## a shorted capacitor of tetragonal (P4mm) KNbO3 (001) between Ag(001) electrodes, 17 cation planes thick, ending in NbO2, fcc Ag strained to fit the film, started as one domain
r2SCAN+rVV10 results
remark: not checked against measurements
min. principal electrode strain for lattice matching to the film (tensile > 0): -2.8 %
electrode ε1 (higher principal value, matched to film, tensile +): -2.8 %

## a shorted capacitor of wurtzite Al0.86B0.14N (0001) between W-ended WN(0001) electrodes, 8 cation planes thick, ordered alloy with zigzag chains of the rarer cation, NiAs-type WN strained to fit the film, single domain
r2SCAN+rVV10 results
remark: not checked against measurements
min. principal electrode strain for lattice matching to the film (tensile > 0): -5.5 %
electrode ε1 (higher principal value, matched to film, tensile +): -5.2 %

## a shorted capacitor of polar (Pca21) HfO2 (001) between Ir(110) electrodes, 8 cation planes thick, fcc Ir strained to fit the film, abrupt single-domain model, polarization counted from cubic fluorite
r2SCAN+rVV10 results
remark: not checked against measurements
min. principal electrode strain for lattice matching to the film (tensile > 0): -4.0 %
electrode ε1 (higher principal value, matched to film, tensile +): -2.3 %

## a shorted capacitor of wurtzite ZnO (0001) between W(110) electrodes, 8 cation planes thick, bcc W strained to fit the film, single domain
r2SCAN+rVV10 results
remark: not checked against measurements
min. principal electrode strain for lattice matching to the film (tensile > 0): 2.4 %
electrode ε1 (higher principal value, matched to film, tensile +): 4.5 %